Simulation summary

We ran PET-OMat-S (machine-learned potential) on FeHfBa2O6 (Fm-3m) and found that its G_Hill is 53.76 GPa, its Young's modulus (Voigt–Reuss–Hill average) is 139.5 GPa, its elastic constant C11 is 152.5 GPa, its elastic constant C12 is 95.80 GPa, its elastic constant C44 is 82.42 GPa and its isotropic Poisson ratio (VRH) is 0.297.

We ran PET-MAD-S 1.6 (machine-learned potential) on Zn2Cu2CaBa (P-3m1) and found that its G_Hill is 13.57 GPa, its Young's modulus (Voigt–Reuss–Hill average) is 37.00 GPa, its elastic constant C11 is 71.91 GPa, its elastic constant C12 is 43.45 GPa, its elastic constant C13 is 38.52 GPa and its elastic constant C33 is 43.99 GPa.

We ran MACE-MPA-0 (machine-learned potential) on CuPtAl2 (Pmmm) (remark: doubtful: it relaxed to a cell whose proportions differ from the given one's by over 8%) and found that its G_Hill is 46.51 GPa, its Young's modulus (Voigt–Reuss–Hill average) is 127.2 GPa, its isotropic Poisson ratio (VRH) is 0.367, its longitudinal acoustic velocity (polycrystalline average) is 4.873 km/s, its transverse wave speed cT in a polycrystalline solid is 2.233 km/s and its Debye characteristic temperature from elastic data is 311.5 K.

We ran SevenNet-0 (machine-learned potential) on IrSm6O12 (R-3) and found that its G_Hill is 50.82 GPa, its Young's modulus (Voigt–Reuss–Hill average) is 133.8 GPa, its elastic constant C11 is 196.1 GPa, its elastic constant C12 is 99.04 GPa, its elastic constant C13 is 81.77 GPa and its elastic constant C33 is 179.6 GPa.

We ran PBEsol on BeLi2S2 (Ibam) and found that its G_Hill is 25.28 GPa, its Young's modulus (Voigt–Reuss–Hill average) is 64.28 GPa, its frequency of the highest optical mode at Γ in the computed cell is 606.9 cm^-1, its isotropic Poisson ratio (VRH) is 0.272, its longitudinal acoustic velocity (polycrystalline average) is 6.329 km/s and its transverse wave speed cT in a polycrystalline solid is 3.545 km/s.

When PbSn2Pd6Ca3 (C2/m) is calculated with MACE-MPA-0 (machine-learned potential), the G_Hill is 23.61 GPa, the Young's modulus (Voigt–Reuss–Hill average) is 57.44 GPa, the frequency of the highest optical mode at Γ in the computed cell is 207.6 cm^-1, the ΔH_mix relative to CaPd2Sn (R-3m) and CaPd2Pb (R-3m) is 6.032 meV/atom, the isotropic Poisson ratio (VRH) is 0.216 and the longitudinal acoustic velocity (polycrystalline average) is 2.892 km/s.

We ran SevenNet-l3i5 (machine-learned potential) on GaRuZn (Pmmm) and found that its G_Hill is 42.82 GPa, its Young's modulus (Voigt–Reuss–Hill average) is 114.4 GPa, its isotropic Poisson ratio (VRH) is 0.336, its longitudinal acoustic velocity (polycrystalline average) is 4.840 km/s, its transverse wave speed cT in a polycrystalline solid is 2.404 km/s and its Debye characteristic temperature from elastic data is 308.5 K.

We ran PBEsol on Co2NbTaSi2 (P-4m2) and found that its G_Hill is 117.2 GPa, its Young's modulus (Voigt–Reuss–Hill average) is 297.2 GPa, its elastic constant C11 is 370.5 GPa, its elastic constant C12 is 135.1 GPa and its elastic constant C13 is 136.4 GPa.

We ran PBEsol on GaAlSrGe2O8 (P3) and found that its G_Hill is 24.89 GPa, its Young's modulus (Voigt–Reuss–Hill average) is 68.20 GPa, its frequency of the highest optical mode at Γ in the computed cell is 1030 cm^-1, its isotropic Poisson ratio (VRH) is 0.370, its longitudinal acoustic velocity (polycrystalline average) is 5.540 km/s and its transverse wave speed cT in a polycrystalline solid is 2.518 km/s.

We ran PET-MAD-S 1.6 (machine-learned potential) on Ca3PBr3 (Pm-3m) and found that its G_Hill is 26.67 GPa, its Young's modulus (Voigt–Reuss–Hill average) is 64.87 GPa, its elastic constant C11 is 91.51 GPa, its elastic constant C12 is 11.43 GPa, its elastic constant C44 is 20.20 GPa and its isotropic Poisson ratio (VRH) is 0.216.

We ran MACE-MPA-0 (machine-learned potential) on V2HfC (Cmmm) and found that its G_Hill is 36.35 GPa, its Young's modulus (Voigt–Reuss–Hill average) is 100.9 GPa, its isotropic Poisson ratio (VRH) is 0.388, its longitudinal acoustic velocity (polycrystalline average) is 4.775 km/s, its transverse wave speed cT in a polycrystalline solid is 2.041 km/s and its Debye characteristic temperature from elastic data is 285.5 K.

When zircon-type YPO4 is calculated with PET-OMAD-S (machine-learned potential), the G_Hill is 65.32 GPa, the Young's modulus (Voigt–Reuss–Hill average) is 170.0 GPa, the elastic constant C11 is 262.3 GPa, the elastic constant C12 is 32.81 GPa, the elastic constant C13 is 94.13 GPa and the elastic constant C33 is 356.9 GPa.

When Sn3Mg3S2Se4 (P-3m1) is calculated with PET-OMAD-S (machine-learned potential), the G_Hill is 31.65 GPa, the Young's modulus (Voigt–Reuss–Hill average) is 80.68 GPa, the elastic constant C11 is 87.82 GPa, the elastic constant C12 is 35.58 GPa, the elastic constant C13 is 46.99 GPa and the elastic constant C33 is 109.4 GPa.

We ran PET-MAD-S 1.6 (machine-learned potential) on MgAgCuIn (F-43m) and found that its G_Hill is 25.96 GPa, its Young's modulus (Voigt–Reuss–Hill average) is 70.34 GPa, its elastic constant C11 is 89.63 GPa, its elastic constant C12 is 76.31 GPa, its elastic constant C44 is 58.39 GPa and its isotropic Poisson ratio (VRH) is 0.355.

When Hg5Ir2 (C2/m) is calculated with PET-OMAD-S (machine-learned potential), the G_Hill is 18.57 GPa, the Young's modulus (Voigt–Reuss–Hill average) is 52.37 GPa, the isotropic Poisson ratio (VRH) is 0.410, the longitudinal acoustic velocity (polycrystalline average) is 2.838 km/s, the transverse wave speed cT in a polycrystalline solid is 1.109 km/s and the Debye characteristic temperature from elastic data is 134.0 K.

When RbGaGe (P63/mmc) is calculated with SevenNet-0+D3(BJ) (machine-learned potential), the G_Hill is 12.38 GPa, the Young's modulus (Voigt–Reuss–Hill average) is 32.42 GPa, the elastic constant C11 is 66.60 GPa, the elastic constant C12 is 35.12 GPa, the elastic constant C13 is 12.79 GPa and the elastic constant C33 is 30.86 GPa.

We ran SevenNet-0 (machine-learned potential) on Cd2SrO3 (Immm) and found that its G_Hill is 32.78 GPa, its Young's modulus (Voigt–Reuss–Hill average) is 87.89 GPa, its isotropic Poisson ratio (VRH) is 0.341, its longitudinal acoustic velocity (polycrystalline average) is 4.606 km/s, its transverse wave speed cT in a polycrystalline solid is 2.264 km/s and its Debye characteristic temperature from elastic data is 302.9 K.

When GaIn4As3Sb2 (R3m) is calculated with SOGGA, the G_Hill is 22.35 GPa, the Young's modulus (Voigt–Reuss–Hill average) is 58.65 GPa, the elastic constant C11 is 82.92 GPa, the elastic constant C12 is 38.57 GPa, the elastic constant C13 is 31.57 GPa and the elastic constant C33 is 98.55 GPa.

When HgAg2Se4 (I4_1/a) is calculated with PBEsol, the G_Hill is 6.31 GPa, the Young's modulus (Voigt–Reuss–Hill average) is 18.08 GPa, the elastic constant C11 is 60.96 GPa, the elastic constant C12 is 56.24 GPa, the elastic constant C13 is 30.41 GPa and the elastic constant C33 is 56.47 GPa.

We ran rigid-ion Morse (force field) on SnAl2ZnO6 (R3) and found that its G_Hill is 97.29 GPa, its Young's modulus (Voigt–Reuss–Hill average) is 252.1 GPa, its elastic constant C11 is 383.4 GPa, its elastic constant C12 is 157.8 GPa, its elastic constant C13 is 112.3 GPa and its elastic constant C33 is 330.2 GPa.

When Pd6Ti2ZrMg3 (Immm) is calculated with EAM (force field), the G_Hill is 32.44 GPa, the Young's modulus (Voigt–Reuss–Hill average) is 90.55 GPa, the frequency of the highest optical mode at Γ in the computed cell is 325.6 cm^-1, the ΔH_mix relative to MgZrPd2 (Fm-3m) and MgTiPd2 (Fm-3m) is -9.767 meV/atom, the isotropic Poisson ratio (VRH) is 0.396 and the longitudinal acoustic velocity (polycrystalline average) is 5.149 km/s.

We ran MACE-MPA-0 (machine-learned potential) on SnInTlHgI4 (Cm) and found that its G_Hill is 4.40 GPa, its Young's modulus (Voigt–Reuss–Hill average) is 10.67 GPa, its frequency of the highest optical mode at Γ in the computed cell is 99.44 cm^-1, its ΔH_mix relative to HgTl2SnI4 (C2/m) and HgIn2SnI4 (C2/m) is 0.397 meV/atom, its isotropic Poisson ratio (VRH) is 0.212 and its longitudinal acoustic velocity (polycrystalline average) is 1.459 km/s.

When Pb3ZnSTe3 (Amm2) is calculated with PBEsol, the G_Hill is 16.84 GPa, the Young's modulus (Voigt–Reuss–Hill average) is 43.74 GPa, the isotropic Poisson ratio (VRH) is 0.298, the longitudinal acoustic velocity (polycrystalline average) is 2.815 km/s, the transverse wave speed cT in a polycrystalline solid is 1.509 km/s and the Debye characteristic temperature from elastic data is 159.8 K.

We ran PBEsol on MgZrRuCu (P4mm) and found that its G_Hill is 48.17 GPa, its Young's modulus (Voigt–Reuss–Hill average) is 126.6 GPa, its elastic constant C11 is 181.6 GPa, its elastic constant C12 is 97.73 GPa, its elastic constant C13 is 83.65 GPa and its elastic constant C33 is 140.4 GPa.

When Pd4YMg (F-43m) is calculated with PET-OMat-S (machine-learned potential), the G_Hill is 50.26 GPa, the Young's modulus (Voigt–Reuss–Hill average) is 132.2 GPa, the elastic constant C11 is 170.0 GPa, the elastic constant C12 is 93.57 GPa, the elastic constant C44 is 60.36 GPa and the isotropic Poisson ratio (VRH) is 0.315.

We ran SevenNet-l3i5 (machine-learned potential) on TiV2N (P4/nmm) and found that its G_Hill is 66.06 GPa, its Young's modulus (Voigt–Reuss–Hill average) is 177.1 GPa, its elastic constant C11 is 348.9 GPa, its elastic constant C12 is 174.7 GPa, its elastic constant C13 is 102.7 GPa and its elastic constant C33 is 251.3 GPa.

We ran PET-MAD-S 1.6 (machine-learned potential) on Au2CaBaSb2 (P-3m1) and found that its G_Hill is 30.07 GPa, its Young's modulus (Voigt–Reuss–Hill average) is 76.10 GPa, its elastic constant C11 is 125.7 GPa, its elastic constant C12 is 54.23 GPa, its elastic constant C13 is 24.53 GPa and its elastic constant C33 is 66.08 GPa.

We ran PET-OMAD-S (machine-learned potential) on Al3Ga2InP6 (P-4m2) and found that its G_Hill is 39.91 GPa, its Young's modulus (Voigt–Reuss–Hill average) is 102.3 GPa, its elastic constant C11 is 140.9 GPa, its elastic constant C12 is 33.16 GPa, its elastic constant C13 is 59.90 GPa and its elastic constant C33 is 113.9 GPa.

We ran MACE-MPA-0 (machine-learned potential) on AgCrHf (P4/nmm) and found that its G_Hill is 31.55 GPa, its Young's modulus (Voigt–Reuss–Hill average) is 86.21 GPa, its elastic constant C11 is 199.6 GPa, its elastic constant C12 is 54.17 GPa, its elastic constant C13 is 80.55 GPa and its elastic constant C33 is 141.8 GPa.

We ran SevenNet-0 (machine-learned potential) on Ru2Ca5Sr3N8 (P1) and found that its G_Hill is 17.54 GPa, its Young's modulus (Voigt–Reuss–Hill average) is 46.50 GPa, its frequency of the highest optical mode at Γ in the computed cell is 612.4 cm^-1, its isotropic Poisson ratio (VRH) is 0.326, its longitudinal acoustic velocity (polycrystalline average) is 4.014 km/s and its transverse wave speed cT in a polycrystalline solid is 2.040 km/s.

We ran PET-MAD-S 1.6 (machine-learned potential) on Ir2TaScCa (I-4m2) and found that its G_Hill is 31.51 GPa, its Young's modulus (Voigt–Reuss–Hill average) is 86.72 GPa, its elastic constant C11 is 158.8 GPa, its elastic constant C12 is 86.60 GPa, its elastic constant C13 is 94.69 GPa and its elastic constant C33 is 185.6 GPa.

We ran SevenNet-0 (machine-learned potential) on Nb2Mg2Se7 (C2/m) and found that its G_Hill is 12.54 GPa, its Young's modulus (Voigt–Reuss–Hill average) is 33.35 GPa, its isotropic Poisson ratio (VRH) is 0.330, its longitudinal acoustic velocity (polycrystalline average) is 3.467 km/s, its transverse wave speed cT in a polycrystalline solid is 1.746 km/s and its Debye characteristic temperature from elastic data is 190.0 K.